Computed values

Compound	System	Theory	Remark	Mean nearest-neighbour distance of yttrium [angstrom]	Shortest nearest-neighbour bond length at the yttrium atom [angstrom]	Length of the longest bond between yttrium and its nearest neighbours [angstrom]	Displacement Δr of Y relative to the host lattice site [angstrom]	Average distance from the original host atom to its nearest neighbors before substitution [angstrom]
Y-substituted R3m InGaZnO$_{4}$ (Zn-site fraction 6.25%, dopant density 7.7×10²⁰ cm⁻³)	layer-ordered structure (Ga and Zn on separate layers), neutral dopants in a periodic supercell, pristine r2SCAN lattice constants, 3m site symmetry	r²SCAN	not checked against measurements	2.136	2.123	2.140	0.01	1.987